First-principles data

Q: What does r²SCAN give for the Cu-Cl pair (Cu on Mo's site and Cl on Mo's site) in molybdenum (Mo) (No. 229) (108-site supercell, 2.87 Å apart, on lattice sites 3.15 Å apart, sharing 4 host neighbours)?
A: The shortest Cl-Mo interatomic distance is 2.47 Å and the displacement of Cl from the ideal lattice site is 0.49 Å.